First-principles data

Formula; Space group; System; Theory; Result
intermetallic Mn2CoAl; F-43m; biaxially strained by -1.5% in the (110) plane; PBEsol+DMFT; "largest lasting moment of a d shell in the paramagnet 3.022 μB; largest instantaneous moment of a d shell 3.315 μB"
La2PdSn; P4/mmm; -; PBEsol+DMFT; "largest lasting moment of a d shell in the paramagnet 0.023 μB; largest instantaneous moment of a d shell 0.721 μB; mass enhancement of the quasiparticles 1.006"
fluorite-type nickel disilicide; -; -; PBEsol+DMFT; "largest lasting moment of a d shell in the paramagnet 0.016 μB; largest instantaneous moment of a d shell 0.973 μB; mass enhancement of the quasiparticles 1.062"
intermetallic Zr2CrAu; Fm-3m; -; PBEsol+DMFT; "largest lasting moment of a d shell in the paramagnet 1.077 μB; largest instantaneous moment of a d shell 2.267 μB; mass enhancement of the quasiparticles 1.517"
CuS2Cl; C222_1; -; PBEsol+DMFT; "largest lasting moment of a d shell in the paramagnet 0.005 μB; largest instantaneous moment of a d shell 0.454 μB"
monoclinic indium niobate; -; -; PBEsol+DMFT; "largest lasting moment of a d shell in the paramagnet 0.000 μB; largest instantaneous moment of a d shell 1.355 μB"
TiZrGe; Ima2; on the lattice of TiNbGe; PBEsol+DMFT; "largest lasting moment of a d shell in the paramagnet 0.084 μB; largest instantaneous moment of a d shell 1.630 μB"
Ti3Te2Se; R32; with the lattice vectors of Zr3Te2Se; PBEsol+DMFT; "largest lasting moment of a d shell in the paramagnet 0.223 μB; largest instantaneous moment of a d shell 1.724 μB; mass enhancement of the quasiparticles 1.385"
SrNi2Si2 (strontium nickel silicide); I4/mmm; -; PBEsol+DMFT; "largest lasting moment of a d shell in the paramagnet 0.059 μB; largest instantaneous moment of a d shell 0.970 μB; mass enhancement of the quasiparticles 1.151"
MnZn3Te4 (manganese zinc telluride); P-42m; biaxially strained by -0.8% in the (110) plane; PBEsol+DMFT; "largest lasting moment of a d shell in the paramagnet 4.811 μB; largest instantaneous moment of a d shell 4.831 μB"
intermetallic Ti3TaIr2; Cmmm; -; PBEsol+DMFT; "largest lasting moment of a d shell in the paramagnet 0.087 μB; largest instantaneous moment of a d shell 1.586 μB; mass enhancement of the quasiparticles 1.083"
intermetallic LaRh3Ga2; P6/mmm; -; PBEsol+DMFT; "largest lasting moment of a d shell in the paramagnet 0.028 μB; largest instantaneous moment of a d shell 1.190 μB; mass enhancement of the quasiparticles 1.082"
MAX-phase V2CGe; -; -; PBEsol+DMFT; "largest lasting moment of a d shell in the paramagnet 0.142 μB; largest instantaneous moment of a d shell 1.789 μB; mass enhancement of the quasiparticles 1.196"
HfV3S3Se5; P3m1; -; PBEsol+DMFT; "largest lasting moment of a d shell in the paramagnet 0.906 μB; largest instantaneous moment of a d shell 1.976 μB; mass enhancement of the quasiparticles 1.814"
ZrCo3B (zirconium cobalt boride); Pm-3m; -; PBEsol+DMFT; "largest lasting moment of a d shell in the paramagnet 0.104 μB; largest instantaneous moment of a d shell 1.401 μB; mass enhancement of the quasiparticles 1.407"
ordered NbRh2Zn0.5Hg0.5; Cmmm; -; PBEsol+DMFT; "largest lasting moment of a d shell in the paramagnet 0.071 μB; largest instantaneous moment of a d shell 1.716 μB; mass enhancement of the quasiparticles 1.117"